Simulation summary

Formula; Space group; Theory; Result
C13H23ClO; P21; r2SCAN+rVV10; "magnitude of the Cl quadrupole coupling constant 62.1 MHz; highest ν_NQR(Cl) 31.0 MHz"
K2ZnCr2O8·2H2O; C2/c, monoclinic; r²SCAN; "magnitude of the Zn quadrupole coupling constant 2.78 MHz; highest ν_NQR(Zn) 0.788 MHz; Vzz at the Cr nucleus 0.75 ×10²¹ V/m²; Cr quadrupolar asymmetry parameter ηQ 0.84; magnitude of the Cr quadrupole coupling constant 2.71 MHz; highest ν_NQR(Cr) 1.51 MHz"